At the r2SCAN+rVV10 level, the band of the antisymmetric deformation of CH3 bonded to C (mixed with the antisymmetric deformation of CH3 bonded to O; 2 modes per cell) at the reacting site after the step O-H* + Si(nPr)(OMe)3 → O-Si(nPr)(OMe)2* + MeOH on α-cristobalite SiO2(101) with 4.9 single silanols per nm² (1.6 nm² cell) (remark: the product may have lower forms) shows a weight of the assigned motion in the band of 45 %.